First-principles data

## baddeleyite (ZrO$_{2}$), nitrogen–carbon complex ($\mathrm{N_{O}}$–$\mathrm{C_{O}}$), charge 0, spin 1/2, on the O site with 4 Zr at a mean 2.21 Å and the O site with 3 Zr at a mean 2.09 Å, about C1 symmetry, nucleus: C with 1 N at 1.41 Å and 4 Zr at 2.13 to 2.46 Å, part of the defect, 1.41 Å from the atom with the most spin
r2SCAN on HSE06 geometries results
remark: this charge is never the stable one; in a test radical the isotropic part was over 25% off the all-electron value
isotropic ¹³C hyperfine coupling a: 27.0 MHz
axial ¹³C hyperfine coupling b (A∥ = a + 2b): 31.4 MHz

## silicon (100) surface (2×1) whose dimers each carry one hydrogen atom and one OH group, with all the groups on the same side of the row, Sn atom (bonded to 4 Cl, and to O of the surface) of intact adsorbed SnCl4, coverage 0.85 × 10¹⁴ cm⁻²
HSE06 ΔSCF on r2SCAN+rVV10 geometries results
remark: not checked against measurements; the surface is metastable, as it has a lower form; at best metastable, as a reacted form is lower; less sure, as electrons probably drifted into a level that the hole pulls down
core-level Sn 3d5/2 binding-energy shift (relative to Sn bonded to 4 Cl in gaseous SnCl4): -2.78 eV

## interstitial H close to the interface of Al$_{2}$O$_{3}$ on the As-terminated (001) surface of GaAs, 1.0 Å into the GaAs from interface 2, the lower As-terminated (001) face of GaAs against Al2O3, bonded to 1 As at charge +1, bonded to 1 As at charge -1, Fermi level at the VBM of GaAs, against H2 molecules
HSE results
remark: one site in one model; not checked against measurements
formation energy (charge +1): -0.93 eV
formation energy (charge 0): 0.52 eV
formation energy (charge -1): 1.07 eV

## pristine SrO-terminated (001) facet of SrTiO$_{3}$ in its tetragonal phase, etch step CH3F(g) → CH3 (on 1 O) + F (on 2 Sr), with the surface's Ti-O parted (CH3F breaking its C-F bond), 1.21 nm² supercell
transition-state theory on ωB97M-V//r2SCAN+rVV10 results
remark: not checked against measurements
log10 of the rate of crossing the barrier in s⁻¹ (from the gas at 1 Torr, per free site, 25 °C): -27.4
log10 of the rate of crossing the barrier in s⁻¹ (from the gas at 1 Torr, per free site, 250 °C): -14.6
log10 of the rate of crossing the barrier in s⁻¹ (from the gas at 1 Torr, per free site, 600 °C): -7.6
log10 of the rate constant of crossing the barrier in s⁻¹ (from the adsorbed state, 25 °C): -23.8
log10 of the rate constant of crossing the barrier in s⁻¹ (from the adsorbed state, 250 °C): -8.4
log10 of the rate constant of crossing the barrier in s⁻¹ (from the adsorbed state, 600 °C): -0.1

## the reaction H2* → 2 H* on Ru/Si-terminated CsCl-type RuSi(110) precovered with 14.4 Si per nm², 0.97 nm² cell
r2SCAN+rVV10//rev-vdW-DF2 results
remark: not checked against measurements; the surface itself rearranges
reaction energy (each species adsorbed separately): -0.41 eV

## bare InAs(111)B surface in its (2×2) phase, reaction AsH2C(CH3)3(g) → AsHC(CH3)3* + H* (dissociative adsorption) at two atoms of one trimer (bare As and bare As), 1.92 nm² supercell
r2SCAN+rVV10 results
As-As distance at the transition state (a bond that the reaction forms): 2.85 Å
H-As distance at the transition state (a bond that the reaction forms): 1.56 Å
As-H distance at the transition state (a bond that the reaction breaks): 2.41 Å
lower bound on the transition state's imaginary frequency: 414 cm-1

## diffusion of Pt along the coincidence interface between Rh(111) and Ti-terminated TiN(111), 16:13 coincidence cell, rotation angle 13.9°, TiN strained by -0.4% and -0.4%
r²SCAN results
remark: this method missed its lab check; an idealized interface; metastable, as the host can rebuild around the defect
segregation energy from its most stable site in bulk Rh (negative if bound): -0.32 eV

## non-crystalline InGaZnO$_{4}$ formed by cooling at 270 kelvin per picosecond, H atom (of a hydroxyl; nearest O at 0.984 and 2.70 Å; its O has Zn at 2.04 Å (which has 5 O), Zn at 2.06 Å (4 O), In at 2.21 Å (5 O); H at 1.61 Å) at two interstitial H from a split H2 (charge 0; as one H on metal and a hydroxyl; the metals nearest to either H are Zn at 1.7 Å, In at 2.1 Å, Zn at 2.5 Å, Zn at 2.5 Å and In at 2.7 Å)
HSE06 on r2SCAN geometries results
remark: such values missed their lab check, which had only other elements; a learned potential made the glass
quadrupole coupling C_Q of ²H: 0.245 MHz
field-gradient asymmetry η: 0.04